First-principles data

| Crystal | Symmetry | Case | Theory | Result |
|---|---|---|---|---|
| Ta2Zr3C5 | C2/m | - | r2SCAN meta-GGA | unit cell dimension a 10.82 Å; cell parameter along the b axis 3.248 Å; c lattice constant 7.973 Å; theoretical density 9.483 g cm⁻³; ⟨dNN⟩ 2.272 Å; ∠(a, c) of the conventional cell 119.6 degrees |
| CdNaRbO2 | - | (001) slab, thickness ≈ 7 Å, indices referred to the ordered cell, K substituted for the outermost Rb | DFT (PBEsol) | E_vac − E_CBM 2.52 eV |
| BiHfSr2O6 | P2_1/c | (010)-oriented surface, film thickness 8.9 Å | MACE-MPA-0 (machine-learned potential) | surface energy 0.74 J m-2 |
| NiRh3Ru4 | P-6m2 | (11-20)-oriented surface, film thickness 4.0 Å | MACE-MPA-0 (machine-learned potential) | surface energy 2.71 J m-2 |
| IrK2F6 | P-3m1 | - | r2SCAN meta-GGA | largest atomic spin magnetic moment 0.603 μB |
| La3Sb | Pm-3m | Ge substituting for Sb, site fraction 1/8 | r2SCAN meta-GGA | mean density of states in a window of roughly ±0.4 eV centred on EF 1.126 states/eV per atom |
| NbTa2SbO10 | Cm | N substituting for O (site 2 of 8), 5% N doping | DFT (PBEsol) | net μ_spin per cell 1 μB; largest atomic spin magnetic moment 0.504 μB |
| NiPd5 | C2/m | - | HSE06 hybrid DFT | net magnetic moment μ 0.49 μB per atom |